Computed values

A Zn atom (bonded to 4 O; 3.47 Å from the defect) at an O vacancy (charge 0; the missing O was bonded to 1 Ga and 2 Zn; nearest metals Zn at 1.5 Å, Ga at 1.7 Å, Zn at 1.9 Å, Zn at 3.2 Å and Zn at 3.5 Å) in a-InGaZnO4 obtained at a quenching rate of 3 K ps⁻¹ was studied in DFT-r2SCAN (remark: not checked against measurements; a learned potential made the glass; with the core hole its sign may differ), where its initial-state Zn 1s binding-energy shift (relative to its element's mean in the defect-free film) equals 0.12 eV and its initial-state Zn 1s binding-energy shift (relative to the same atom without the defect) equals -0.04 eV.